Computed values

With ωB97X-D3(BJ), we obtain for the protonolysis reaction Co(CH2CHCH2)(CO)3 + (CH3)3CNH2 → Co((CH3)3CNH)(CO)3 + CH3CHCH2 in the gas phase (remark: a ground state's spin is unsure) a ΔrS(298 K, 1 bar) of 45.8 J/(mol K) and a zero-point energy correction to the reaction enthalpy of -14.1 kJ mol⁻¹.